DFT results

At the DFT-r2SCAN level, Ag1 Cu1 Ge1 Te4 Zn1 (space group No. 82) (+2% biaxial strain in the (001) plane) shows a volume of 29.3 Å³/atom.

At the SevenNet-l3i5+D3(BJ) (machine-learned potential) level, LiO2Cl (space group P42/ncm) shows a shear modulus (Hill average) of 10.68 GPa, a Young's modulus (Hill average) of 26.44 GPa, an elastic constant C11 of 26.20 GPa, an elastic constant C12 of 10.39 GPa, an elastic constant C13 of 12.88 GPa and an elastic constant C33 of 27.34 GPa.